crystal; symmetry; system; method; remark; ΔE_f [eV per atom]; lab value
orthorhombic Zr₂Zn₃; Cmcm; -; vdW-DF3-opt2; doubtful: it includes the strain energy of another functional's geometry; -0.28; -
triclinic Na₂In₂AsP; P1̄; -; r2SCAN+D3(BJ); doubtful: it includes the strain energy of another functional's geometry; -0.47; -
tetragonal Cs₂IrClBr₅; I4mm; -; DFT-LDA; doubtful: it includes the strain energy of another functional's geometry; -1.40; -
tetragonal Ti₃RhPt₂; P4/mmm; -; HSE06 hybrid DFT; doubtful: it includes the strain energy of another functional's geometry; -0.94; -
orthorhombic TaAu₅; Amm2; -; HSE06 hybrid DFT; doubtful: it includes the strain energy of another functional's geometry; 0.05; -
GeSi2N4; P21/m; -; MACE-MPA-0 (machine-learned potential); -; -0.81; -
tetragonal TiMo₂Ga₂; P4/mbm; -; MACE-MPA-0 (machine-learned potential); -; -0.17; -
rhombohedral B₅P₂AsSb₂; R3m; -; DFT (PBEsol); -; 0.10; -
tetragonal YPd₃Ga₄; P4/mmm; -; r2SCAN+SOC; -; -0.64; -
monoclinic In₂AlGaSe₄; Pm; -; AM05; -; -0.48; -
SrPb2I2Br4; Pm; -; r2SCAN+rVV10; -; -1.57; -
AgSbS; Pnma; -; DFT (PBEsol); -; -0.07; -
TaRuFeAl; F-43m; -; r2SCAN+rVV10; -; -0.53; -
monoclinic SnGe₄Si; Cm; -; AM05; doubtful: it includes the strain energy of another functional's geometry; 0.05; -
rhombohedral AgNCO; R3̄; -; DFT-LDA; doubtful: it includes the strain energy of another functional's geometry; 0.31; -
monoclinic PdSnSe₄; C2/m; atomically thin sheet, 1 layer; rVV10; -; -0.15; -
orthorhombic BaO₃; Aea2; -; r2SCAN+D3(BJ); -; -1.56; -
monoclinic RhPt₂Cu₂Ni₃; C2/m; -; r2SCAN meta-GGA; -; -0.04; -
monoclinic CoNi₃B₄; Pm; -; rev-vdW-DF2; doubtful: it includes the strain energy of another functional's geometry; -0.28; -
orthorhombic Ba₂CaMgGe₂; Pmc2₁; -; DFT-LDA; doubtful: it includes the strain energy of another functional's geometry; -0.65; -
Nb2VAu2; I4/mmm; -; r2SCAN+SOC; -; -0.17; -
Ag4AlGa; P321; -; DFT (PBEsol); -; -0.10; -
trigonal LaZrNi₂Ge₂; P3̄m1; -; rev-vdW-DF2; doubtful: it includes the strain energy of another functional's geometry; -0.80; -
orthorhombic lanthanum gallium oxide; -; -; r2SCAN meta-GGA; -; -3.02; -
tetragonal AuAg₄; I4/m; -; PET-MAD-S 1.6 (machine-learned potential); -; -0.04; -
beta′-molybdic anhydride; -; -; DFT-LDA; doubtful: it includes the strain energy of another functional's geometry; -2.31; MoO3 (Pnma): formation enthalpy = -757.38 kJ/mol
monoclinic BaSrLaO₃; C2/c; -; AM05; doubtful: it includes the strain energy of another functional's geometry; -2.64; -
monoclinic CsCaMnCl₆; C2; -; DFT (PBEsol); -; -1.74; -
monoclinic SrCaTa₂N₂O₄; Pm; -; MACE-MPA-0 (machine-learned potential); -; -2.52; -
monoclinic ZnCdO₄; P2₁/c; -; WC; -; -0.77; -
orthorhombic Sn₂Si₃C₄Ge; Imm2; -; HSE06 hybrid DFT; doubtful: it includes the strain energy of another functional's geometry; 0.40; -
tetragonal RuRh₂NiAl₄; P4mm; -; SevenNet-0 (machine-learned potential); -; -0.92; -